Simulation summary

formula	case	functional	result
an isolated pair of neutral Si and Ar atoms	lowest electronic state found, positive if the Ar end is positive	scalar-relativistic r²SCAN	dipole moment function μ(R) at R = 2.8 Å 1.08 D
single gas-phase pair of neutral P and Zr atoms	for the lowest state found, signed by the polarity of the zirconium end	scalar-relativistic r²SCAN	dipole moment function μ(R) at R = 0.5 Å 3.89 D; dipole moment function μ(R) at R = 0.6 Å 4.65 D; dipole moment function μ(R) at R = 0.7 Å 4.14 D; dipole moment function μ(R) at R = 0.8 Å 3.03 D; dipole moment function μ(R) at R = 0.9 Å 2.33 D; dipole moment function μ(R) at R = 1 Å 1.13 D
gaseous LaF2	-	PBE0-D3(BJ)	dipole moment 3.08 D; HOMO energy level -4.00 eV; theoretical HOMO/LUMO gap, ΔEH-L 2.23 eV; zero-point vibrational energy 7.2 kJ/mol; absolute entropy at 298 K (standard state) 295 J/(mol K); ω of the strongest IR band (harmonic) 530 cm⁻¹
gaseous CH3CH(CH3)NCCH2	-	PBE0-D3(BJ)	electric dipole moment 1.41 D; HOMO energy level -6.58 eV; theoretical energy gap between the HOMO and LUMO 6.39 eV; ZPE 339.2 kJ/mol; standard molar entropy S°_m(298 K) 344 J/(mol K)
gaseous TaH4	-	PBE0-D3(BJ)	dipole moment 0.00 D; HOMO energy level -5.73 eV; theoretical HOMO/LUMO gap, ΔEH-L 2.76 eV; zero-point vibrational energy 61.3 kJ/mol; absolute entropy at 298 K (standard state) 252 J/(mol K); ω of the strongest IR band (harmonic) 1858 cm⁻¹
gaseous CF2ClI	name: chlorodifluoroiodomethane	ωB97M-V without VV10//ωB97X-D3(BJ)	dipole moment 0.87 D
gaseous H2S	name: hydrogen sulfide	ωB97M-V without VV10//ωB97X-D3(BJ)	dipole moment 0.96 D
gaseous In(CH3)2Cl	-	ωB97X-D3(BJ)	dipole moment 3.84 D
gaseous Zr(NMe2)4	name: tetrakis(dimethylamido)zirconium (TDMAZ)	ωB97M-V without VV10//ωB97X-D3(BJ)	dipole moment 0.01 D
gaseous Ru(C6H6)(cod)	name: (benzene)(1,5-cyclooctadiene)ruthenium	ωB97M-V without VV10//ωB97X-D3(BJ)	dipole moment 2.40 D
gaseous RhH(MeCp)(OH)	-	ωB97X-D3(BJ)	dipole moment 3.79 D
gaseous Zn2(C6H14NO)2(Et)2 (C6H14NO has SMILES CC([O-])CCN(C)C)	from the crystal with space group P-1, 2 formula units per primitive cell	rev-vdW-DF2	dipole moment 0.00 D; lowest normal-mode frequency (harmonic) 27 cm⁻¹; mean Zn–O bond distance 2.010 Å; mean Zn–C bond distance 1.978 Å; mean Zn–N bond distance 2.244 Å
gaseous Ta(CH3O)5	-	PBE0-D3(BJ)	electric dipole moment 0.88 D; HOMO energy level -7.65 eV; theoretical energy gap between the HOMO and LUMO 7.36 eV; ZPE 549.5 kJ/mol; standard molar entropy S°_m(298 K) 581 J/(mol K)
gaseous SiH2(vinyl)	name: dihydrido(vinyl)silicon	ωB97M-V without VV10//ωB97X-D3(BJ)	dipole moment 0.73 D
gaseous Ga(iPr-amd)	iPr-amd: N,N'-diisopropylacetamidinato	PBE0-D3(BJ)	dipole moment 2.88 D; HOMO energy level -5.57 eV; theoretical HOMO/LUMO gap, ΔEH-L 4.60 eV; zero-point vibrational energy 638.1 kJ/mol; absolute entropy at 298 K (standard state) 512 J/(mol K); ω of the strongest IR band (harmonic) 1568 cm⁻¹
single gas-phase pair of neutral Ga and Pd atoms	for the lowest state found, signed by the polarity of the palladium end	scalar-relativistic r²SCAN	dipole moment function μ(R) at R = 0.7 Å -1.89 D; dipole moment function μ(R) at R = 0.8 Å -1.75 D; dipole moment function μ(R) at R = 0.9 Å -0.46 D; dipole moment function μ(R) at R = 1 Å 0.17 D; dipole moment function μ(R) at R = 1.1 Å -1.77 D; dipole moment function μ(R) at R = 1.2 Å -1.39 D
gaseous [InMe3]2	-	PBE0-D3(BJ)	dipole moment 0.01 D; HOMO energy level -7.14 eV; theoretical HOMO/LUMO gap, ΔEH-L 6.60 eV; zero-point vibrational energy 558.4 kJ/mol; absolute entropy at 298 K (standard state) 581 J/(mol K); ω of the strongest IR band (harmonic) 572 cm⁻¹
single gas-phase pair of neutral La and Tl atoms	for the lowest state found, signed by the polarity of the thallium end	scalar-relativistic r²SCAN	dipole moment function μ(R) at R = 0.9 Å 0.52 D; dipole moment function μ(R) at R = 1 Å -1.41 D; dipole moment function μ(R) at R = 1.1 Å -2.75 D; dipole moment function μ(R) at R = 1.2 Å -4.30 D; dipole moment function μ(R) at R = 1.3 Å -5.54 D; dipole moment function μ(R) at R = 1.4 Å -6.44 D
gaseous InH2(SiH3)	-	PBE0-D3(BJ)	dipole moment 0.09 D; HOMO energy level -7.37 eV; theoretical HOMO/LUMO gap, ΔEH-L 5.22 eV; zero-point vibrational energy 92.6 kJ/mol; absolute entropy at 298 K (standard state) 328 J/(mol K); ω of the strongest IR band (harmonic) 1792 cm⁻¹
gaseous IrCp(NCMe)	name: (acetonitrile)(cyclopentadienyl)iridium	ωB97M-V without VV10//ωB97X-D3(BJ)	dipole moment 5.42 D
gaseous Rh(MeCp)(cod)	name: (1,5-cyclooctadiene)(methylcyclopentadienyl)rhodium	ωB97M-V without VV10//ωB97X-D3(BJ)	dipole moment 0.37 D
gaseous SnCl4(NH3)	name: amminetetrachlorotin	ωB97M-V without VV10//ωB97X-D3(BJ)	dipole moment 5.80 D
gaseous Ni(CO)3	name: tricarbonylnickel	ωB97M-V without VV10//ωB97X-D3(BJ)	dipole moment 0.00 D
gaseous Rh(NH2)2Cl(CO)	-	ωB97X-D3(BJ)	dipole moment 4.98 D